Calculated properties

## H4CdZnO4 in P2/m, Cu substituting for Zn, 1 in 4
r2SCAN+D3(BJ) results
remark: doubtful: the result may have an error that comes from the set-up or the analysis
mean dopant-site bond length (CN = 6): 2.147 Å